First-principles data

HSE06+BSE gives Rb2MnCl4 (rubidium tetrachloromanganate(II)) in I4/mmm, tetragonal a binding energy of the first direct exciton of 1.511 eV, an excitation energy of the lowest-lying bright excitonic state of 5.052 eV and a refractive index at 589 nm including excitonic effects of 1.699.